First-principles data

r²SCAN run on Ca3CrN3 (space group P63/m) finished: calculated E_g = 0.00 eV
r2SCAN+rVV10 run on orthorhombic MgBiBa2Se5 (space group Cmc21) finished: calculated E_g = 0.00 eV
r2SCAN+rVV10 run on monoclinic La6Si2PBr3 (space group C2/m) finished: calculated E_g = 0.00 eV
HSE06 run on tetragonal SnGdO (space group P4/nmm) finished: calculated E_g = 0.00 eV
HSE06 run on Cu3CoS4 (space group P-43m) finished: calculated E_g = 0.00 eV
r2SCAN+rVV10 run on monoclinic C3H16N6O2S3 (space group C2/c) finished: calculated E_g = 3.99 eV
HSE06 run on monoclinic OsRb5O6 (space group C2/m) finished: calculated E_g = 1.32 eV
HSE06 run on LiHgInF6 (space group P42nm) finished: calculated E_g = 4.35 eV
HSE06 run on WCrMnAl (space group F-43m) finished: calculated E_g = 0.00 eV
HSE06 run on rhombohedral TlBr3 (space group R-3) finished: calculated E_g = 2.44 eV
HSE06 run on K3InF6 (space group Pn-3) finished: calculated E_g = 7.59 eV
HSE06 run on orthorhombic Sn3In2Sr3 (space group Cmcm) finished: calculated E_g = 0.00 eV
r²SCAN run on tetragonal ZnAuFe (space group P4/nmm) finished: calculated E_g = 0.00 eV
HSE06 run on triclinic C12H11NO4 (space group P-1) finished: calculated E_g = 3.92 eV
HSE06 run on rhombohedral Ba7AlB6O18 (space group R-3) finished: calculated E_g = 0.00 eV
HSE06 run on AcCmV2O8 (space group I-4m2) finished: calculated E_g = 4.33 eV
HSE06 run on monoclinic NaFe2Mo2O8(OH)·H2O (space group Cm) finished: calculated E_g = 2.71 eV
HSE06 run on tetragonal CuCs2ICl6 (space group I4/mmm) finished: calculated E_g = 0.73 eV
HSE06 run on monoclinic ordered LaBr2.5Cl0.5 (space group Pm) finished: calculated E_g = 4.72 eV
r²SCAN run on rhombohedral UCs2Te3O12 (space group R-3m) finished: calculated E_g = 0.00 eV
HSE06 run on orthorhombic ordered Cs0.75K0.25H (space group Cmmm) finished: calculated E_g = 3.01 eV
HSE06 run on rhombohedral MgCaS2 (space group R-3m) finished: calculated E_g = 3.80 eV
HSE06 run on rhombohedral EuRbS2 (space group R-3m) finished: calculated E_g = 1.06 eV
r2SCAN+rVV10 run on monoclinic CeRb2I4Br2 (space group C2/m) finished: calculated E_g = 0.97 eV